Calculated properties

Be/Hf co-doped zinc-blende GaN (25% Be and 25% Hf, as fractions of cation sites) (stress-free, one quasi-random Ga24Be12Hf12N48 cell) was studied in LDA (remark: not checked against measurements), where its lattice constant a equals 4.444 Å.
Within rev-vdW-DF2 on r²SCAN+rVV10 geometries, the reaction La-O + CH3OH → La-OCH3 + H-O of one molecule with one La-O bond in amorphous La2Si2O7 (mean over 2 typical bonds) (remark: barely checked against measurements; a learned potential made the glass; probably about 0.2 eV too low, to judge by coupled cluster on molecules; the search is unsure in glasses with a metal; the molecule may have easier ways to react) is found to have a transition-state energy (relative to the free gas and the empty glass) of 1.94 eV.
An Al atom (bonded to O and 2 C, and to F of the surface) of intact adsorbed AlMe2(OiPr) on a-Al2O3 with F coverage of 7.2 nm⁻² (coverage 0.90 per nm²) was studied in r²SCAN ΔSCF on r²SCAN+rVV10 geometries (remark: its lab check passed, but had no case like this; one small patch, and a learned potential made the glass; the surface is metastable, as it has a lower form; its calibration, in a metal, may not carry over; a bond of the surface opens), where its core-level Al 2p3/2 binding energy (from the vacuum level of the adsorbate-free surface, calibrated to one measured line) equals 79.86 eV.
Within r²SCAN+rVV10, the reaction AlCl3(g) → AlCl2* + Cl* (dissociative adsorption; AlCl2 goes to the N rest atom and Cl to the In adatom) at an adatom and the nearest rest atom (bare In and bare N) on clean InN(000-1)-2×2 with In adatoms (1.30 nm² cell) is found to have a length of the new Al-N bond in the product of 1.86 Å and a length of the new Cl-In bond in the product of 2.33 Å.
Within PBEsol ΔSCF on r²SCAN+rVV10 geometries, an N atom (in C8H25N4Sn; bonded to H, 2 C and Sn; donating an H bond to O) of reacted Sn(NMe2)4 (turned into C8H25N4Sn (with H from the slab, on Hf and N)) on aminated (001)-oriented monoclinic HfO2 with surface densities of 3.8 nm⁻² for bridging NH2 and 3.8 nm⁻² for bridging OH (coverage 0.95 per nm²) (remark: not checked against measurements; the surface is metastable, as it has a lower form; other products may be lower) is found to have a core-level N 1s binding-energy shift (relative to N bonded to 2 C and Sn in gaseous Sn(NMe2)4) of 0.80 eV.
the reaction CH4* → CH3* + H* on Si-terminated C54-TiSi2(111) precovered with 10.3 CH3 per nm² (1.36 nm² cell) was studied in harmonic transition-state theory on r²SCAN+rVV10//rev-vdW-DF2 (remark: the same calculation in rev-vdW-DF2 missed its lab check on clean surfaces' barriers; the layer has a lower arrangement that the search missed; the barrier may be too high, as the path starts above the reactants' lowest state; the surface itself rearranges; counts from the reactant's rearranged layer; the top may be too high, as its layer is in a higher form than the reactant's; may include a further rebuilding of the surface), where its log10 of the reaction probability per collision from the gas (300 °C, if the layer doesn't block it) equals -30.5.
Within DD-RSH-CAM + a hydrogenic model with r²SCAN's band mass, I on Se's site in MgZnSe2 [P-4m2] (an ordered alloy) (remark: this method missed its lab check) is found to have a transition level above valence band (+1/0) of 3.71 eV and a transition level below conduction band (+1/0) of 0.04 eV.
gaseous SrMe2 (name: dimethylstrontium) was studied in G0W0@ωB97X-D3(BJ)//ωB97X-D3(BJ), where its binding energy of occupied level 1 (counted from the highest, with levels of like energy grouped) equals 7.1 eV.
An N atom (in C2H6N; bonded to 2 C, and to Si of the surface) of reacted Ta(NMe2)5 (split into C8H24N4Ta (on O) and C2H6N (on Si)) on surface of dried amorphous SiO2, with exposed Si atoms under strain and 1.4 free OH per square nanometre (coverage 0.69 per nm²) was studied in HSE06 ΔSCF on r²SCAN+rVV10 geometries (remark: not checked against measurements; one small patch, and a learned potential made the glass; the surface is metastable, as it has a lower form; other products may be lower), where its core-level N 1s binding-energy shift (relative to N bonded to 2 C and Ta in gaseous Ta(NMe2)5, a mean over 5 such atoms) equals 1.62 eV.
Within HISS, interstitial O in amorphous In-Ga-Zn oxide (In:Ga:Zn = 2:1:3) (mean over sites) (remark: a learned potential made the glass; not checked against measurements; it may sooner change its charge at some sites; a lower hop is often missed; the sites that gave a value needn't be typical) is found to have a lowest single-hop barrier (charge -2, the spare oxide ion moves on) of 1.04 eV.
Within transition-state theory on RPBE with PBEsol's prefactor, a single Pt adatom on V(110) (remark: the same calculation in r2SCAN+rVV10 missed its lab check on barriers; the slab's magnetism may be an artefact) is found to have a rate per path of hopping in the easiest direction (25 °C) of 64000 s⁻¹, a rate per path of hopping in the easiest direction (100 °C) of 1.9e+06 s⁻¹, a rate per path of hopping in the easiest direction (250 °C) of 9e+07 s⁻¹ and a rate per path of hopping in the easiest direction (400 °C) of 7.6e+08 s⁻¹.
gaseous InCl(OMe) (name: chloro(methoxo)indium) was studied in binary-encounter-Bethe (BEB) theory on G0W0 levels//ωB97X-D3(BJ) (remark: this method missed its lab check), where its peak total electron-impact ionization cross section equals 12.8 Å².
Within PW6B95-D3(BJ)//ωB97X-D3(BJ), the gas-phase protolysis Zr(OH)F3 + H2O → Zr(OH)2F2 + HF (remark: the same calculation in ωB97M-V missed its lab check on activation energies; the saddle lies below the separated products) is found to have an activation enthalpy at 298 K (from separated reactants, singlet path) of 12.5 kJ/mol.
Within CCSD(T)//ωB97X-D3(BJ), the gas-phase dissociative ionization e⁻ + ScCl2(NEtMe) → ScCl(NEtMe)⁺ + Cl + 2 e⁻ (remark: not checked against measurements) is found to have a thermochemical threshold energy at 0 K of 11.12 eV.
Within a mean-field microkinetic model on RPBE//rev-vdW-DF2 (worse than guessing on published processes), thermal ALD of Mo on Mo(110) from MoHCp(CO)3, then H2O (doses: 10 Pa for 2 s then 100 Pa for 10 s, with 5 s purges) (remark: this model missed its lab check; the model has no sink for the precursor's carbon, so any that stays limits growth; saturation is unsure, as dense layers rebuild the surface; no growth of Mo, with solid C favoured; that may be false, as this functional puts deposition too far uphill; the precursor alone deposits more if its residues can form a compound) is found to have a net Mo growth per cycle (300 °C) of 0.0096 atoms/nm².
Within RPBE//rev-vdW-DF2, Cu(vtms) adsorbed on Al/Cu-terminated θ-CuAl2(101) (vtms: vinyltrimethylsilane, SiC5H12) (remark: the same calculation in rev-vdW-DF2 missed its lab check) is found to have a formation energy (against Cu(s), CH4(g), SiH4(g) and H2(g)) of 3.72 eV.